Simulation summary

Compound  Space group  Method  Remark  ΔE_mix vs. P4/mmm Sn4SSe2Te and P4/mmm Pb4SSe2Te [meV atom⁻¹]
SnPb7S2Se4Te2  I4/mmm  r2SCAN+SOC  doubtful: it includes the strain energy of another functional's geometry  6.464